r2SCAN run on Ti3Mo on amorphous ZrO2 (remark: a learned potential made the glass) finished: separated-electrode WF = 3.672 eV, work of separation with slabs frozen at the interface geometry = 4.285 J m-2
r2SCAN+rVV10 with HSE06 band edges run on P213 PtAl(110)/Pnma SrZrO3(001) Schottky contact (remark: this method failed a lab check: a barrier's change between two metals on one substrate) finished: φBn = 0.92 eV, φBp = 4.39 eV